Crystal  Symmetry  Case  Theory  Result
orthorhombic ordered Hf0.25Zr0.5Ti0.25O2  C222  -  r2SCAN meta-GGA  unit cell dimension a 5.574 angstrom; unit-cell edge length b 10.42 angstrom; cell parameter along the c axis 5.580 angstrom; calculated density 5.502 g/cc; nearest-neighbor distance averaged over all atoms 2.012 angstrom; distance from titanium to the closest atom in its first coordination shell 1.966 angstrom
HfSSe  C2/m  -  PBE+D3(BJ)  unit cell dimension a 13.42 angstrom; unit-cell edge length b 3.660 angstrom; cell parameter along the c axis 6.329 angstrom; calculated density 6.960 g/cc; nearest-neighbor distance averaged over all atoms 2.583 angstrom; β (conventional cell) 117.3 °
trigonal ordered MoSe1.5Te0.5  P3m1  +1.6% biaxial strain in the (0001) plane  rev-vdW-DF2  unit cell dimension a 3.414 angstrom; cell parameter along the c axis 13.17 angstrom; calculated density 6.949 g/cc; nearest-neighbor distance averaged over all atoms 2.587 angstrom; distance from molybdenum to the closest atom in its first coordination shell 2.553 angstrom; maximum first-shell bond length around molybdenum 2.721 angstrom
CuBiH4  Cmmm  -  PBE+D3(BJ)  unit cell dimension a 6.258 angstrom; unit-cell edge length b 6.903 angstrom; cell parameter along the c axis 3.046 angstrom; calculated density 6.979 g/cc; nearest-neighbor distance averaged over all atoms 1.771 angstrom; distance from hydrogen to the closest atom in its first coordination shell 1.617 angstrom